Calculated properties

Task: estimate the HSE06 ΔSCF on r2SCAN geometries result for a Zn atom (neighbours O at 1.95, 1.98 and 2.05 Å; H at 1.70 Å; nearest metal In at 3.03 Å; 1.7 Å from the defect) at an O vacancy holding one H (charge -1; as H on metal; the missing O was bonded to 1 In and 3 Zn; nearest metals Zn at 1.5 Å, Zn at 1.9 Å, In at 2.2 Å, Zn at 2.7 Å and Zn at 2.9 Å) in a-InZnO (In:Zn = 1:3) (remark: not checked against measurements; a learned potential made the glass; it may ionize in a larger cell; metals trap two of the electrons, and in HSE06 such forms are almost never as stable as charge +1; without the cell's charged background, about 0.2 eV higher per unit of positive charge).
Answer: Zn 2p core-level binding energy shift relative to the Zn average in the defect-free film 0.10 eV

Task: estimate the LAK with a full core hole on r2SCAN geometries result for an O atom (of a hydroxyl; neighbours Zn at 2.02 Å (which has 4 O), In at 2.19 Å (6 O), In at 2.25 Å (6 O); H at 1.017 Å; 1.02 Å from the defect) at interstitial H (charge +1; as a hydroxyl; nearest metals Ga at 2.5 Å, In at 2.6 Å, Zn at 2.7 Å, In at 2.8 Å and Ga at 2.8 Å) in amorphous indium gallium zinc oxide with an atomic ratio of In:Ga:Zn = 2:3:1 (1 eV broadening, energy scale calibrated to ZnO's measured peak) (remark: not checked against measurements; a learned potential made the glass).
Answer: maximum cross-section σ<sub>max</sub> of the 1st of 2 O K-edge absorption peaks 0.94 Mb and O K-edge XANES peak height (absolute cross section, 2nd of 2 peaks) 1.25 Mb

Task: estimate the r2SCAN+rVV10 result for the band of the Si-O stretch of O bonded to Mo and Si (mixed with the symmetric Mo-O stretch of O bonded to Mo and Si; the higher in wavenumber of 2 such; one mode per cell) at the reacting site after the step O-H* + O-MoO2Cl* → (O)2MoO2* + HCl (earlier: MoO2Cl2 binds at O-H and loses Cl as HCl) on Si(100)-(2×1), with one OH and one H on each dimer, and every OH on the same side of the row (1.2 nm² cell) (remark: the product may have lower forms).
Answer: harmonic frequency 846 cm-1 and harmonic frequency with H replaced by D 845 cm-1

Task: estimate the transition-state theory with Eckart tunneling on r2SCAN-D4//ωB97X-D3(BJ) result for the gas-phase protolysis Pt(MeCp)(CH3)3 + HBr → Pt(MeCp)(CH3)2Br + CH4 (remark: the same calculation in ωB97M-V missed its lab check on rates).
Answer: log₁₀[k<sub>∞</sub>(100 °C)/(cm³ molec⁻¹ s⁻¹)] -25.0, log₁₀[k<sub>∞</sub>(200 °C)/(cm³ molec⁻¹ s⁻¹)] -22.6, log₁₀[k<sub>∞</sub>(300 °C)/(cm³ molec⁻¹ s⁻¹)] -21.1 and log₁₀[k<sub>∞</sub>(400 °C)/(cm³ molec⁻¹ s⁻¹)] -20.0

Q: What does DFT-r2SCAN give for an Y monovacancy next to a Si atom occupying an Y lattice site (VY–SiY) in cubic yttria (charge -2, on the Y site with 6 O at 2.25 to 2.33 Å)?
A: The Bader charge of one O atom 3.6 Å from the defect center is -1.60 e, the Bader charge of one O atom 3.8 Å from the defect center is -1.42 e, the Bader charge of one Y atom 4.0 Å from the defect center is 2.19 e, the Bader charge of one O atom 4.3 Å from the defect center is -1.42 e, the Bader charge of one O atom 4.6 Å from the defect center is -1.44 e and the Bader charge of one Y atom 4.6 Å from the defect center is 2.19 e.

Q: What does rev-vdW-DF2 give for the reaction SiH<sub>2</sub>Cl<sub>2</sub>* → SiH<sub>2</sub>Cl* + Cl* on Si-terminated PtSi(011) (axes b < a < c) precovered with 15.8 Si per nm² (1.58 nm² cell) (remark: not checked against measurements; the surface itself rearranges; the layer rearranges into a lower form than its reference; the search may have missed a lower arrangement of the layer)?
A: The ΔE of reaction with adsorbates at infinite separation is -1.24 eV.

Task: estimate the r2SCAN+rVV10 result for Cl-terminated Ge(111) (one Cl per top Ge) with 14.4 O per nm² adsorbed (1.25 nm² cell) (remark: a rebuilt layer, which a real surface needn't reach).
Answer: average net charge from Bader analysis per added O atom coordinated by 2 Ge and located over 0.6 Å lower than at least one of them -1.26 e and avg. O-Ge bond length (added O bonded to 2 Ge, ≥1 of them over 0.6 Å above it) 1.771 Å

Q: What does LAK on r2SCAN geometries give for a Zn atom (bonded to 4 O; 3.28 Å from the defect) at an O vacancy holding one H (charge +1; as H on metal; the missing O was bonded to 2 Ga and 1 Zn; nearest metals Ga at 1.6 Å, Ga at 2.0 Å, Zn at 2.5 Å, Zn at 3.1 Å and Zn at 3.3 Å) in amorphous Ga-Zn oxide (Ga:Zn = 1:1) (remark: such values missed their lab check; a learned potential made the glass)?
A: The ⁶⁷Zn quadrupolar coupling constant C_Q is -18.3 MHz.

Task: estimate the r2SCAN with half a core hole result for an O atom (neighbours Ga at 1.85 Å (which has 4 O), Ga at 1.90 Å (5 O), In at 2.10 Å (6 O); 2.37 Å from the defect) at an O vacancy (charge +2; the missing O was bonded to 1 In and 2 Ga; nearest metals In at 2.3 Å, Ga at 2.5 Å, Ga at 2.9 Å, Ga at 3.1 Å and Ga at 3.3 Å) in amorphous In-Ga oxide (In:Ga = 1:5) (1 eV broadening, energy scale calibrated to ZnO's measured peak) (remark: not checked against measurements; a learned potential made the glass; includes a lasting rearrangement of the glass).
Answer: maximum cross-section σ<sub>max</sub> of the 1st of 5 O K-edge absorption peaks 0.72 Mb, O K-edge XANES peak height (absolute cross section, 2nd of 5 peaks) 0.76 Mb, O K-edge absorption cross section at the 3rd of 5 peaks 1.01 Mb, O K-edge absorption cross section at the 4th of 5 peaks 0.82 Mb and O K-edge absorption cross section at the 5th of 5 peaks 0.73 Mb

Q: What does DFT-r2SCAN give for an O atom (bonded to 3 Ga at 1.89 to 1.93 Å) in amorphous In-Ga-Zn oxide (In:Ga:Zn = 1:2:1) (defect-free, quenched sample 5) (remark: such values missed their lab check; a learned potential made the glass)?
A: The ¹⁷O quadrupolar coupling constant C_Q is 4.64 MHz and the η<sub>Q</sub> is 0.61.

Task: estimate the DFT-r2SCAN result for Cu on Ag's site in Ag (Fm-3m) (remark: not checked against measurements).
Answer: dissolution energy of Cu, referenced to bulk Cu 0.42 eV

Task: estimate the HSE06 ΔSCF on r2SCAN+rVV10 geometries result for a C atom (in C2H5Zn; bonded to 3 H and C) of reacted ZnEt2 (split into C2H5Zn (on N) and C2H5 (on Si)) on bare (10-10) β-Si<sub>3</sub>N<sub>4</sub> (coverage 0.76 per nm²) (remark: its lab check passed, but had no case like this; other products may be lower).
Answer: C 1s binding energy (referenced to the vacuum level of the adsorbate-free surface, calibrated to one measured line) 289.89 eV